Computed values

r2SCAN molecular dynamics run on Si(100)-(2×1) in the aligned arrangement of NH2 and H, one of each per dimer, the NH2 all on the same side of the row, recoil ejection of Si from the surface, Si launched straight out along the surface normal, E_recoil = 13.48 eV, 4×Si-Si bonds, 3.49 Å under the highest atom, A = 1.18 nm², T = 0 K, one run finished: gain in potential energy (at 56.91 fs) = 8.35 eV, gain in potential energy (at 67.41 fs) = 8.95 eV, gain in potential energy (at 80.35 fs) = 9.62 eV, gain in potential energy (at 95.35 fs) = 10.03 eV, gain in potential energy (at 109.57 fs) = 10.24 eV
r2SCAN molecular dynamics run on initially bare amorphous HfO2, then modified (added HF: 2.5 per nm²), recoil ejection of OH from the surface, kick along the outward normal to the group OH as a whole, which has 3 O-Hf bonds to the surface and whose O lies 1.76 Å below the highest atom, 1.19 nm² cell at 0 K, one trajectory after a recoil of 8.592 eV (remark: a learned potential made the glass) finished: gain in potential energy (at 5.58 fs) = 1.21 eV, gain in potential energy (at 11.76 fs) = 3.19 eV, gain in potential energy (at 19.24 fs) = 4.59 eV, gain in potential energy (at 27.98 fs) = 5.08 eV, gain in potential energy (at 36.98 fs) = 5.63 eV, gain in potential energy (at 48.85 fs) = 6.18 eV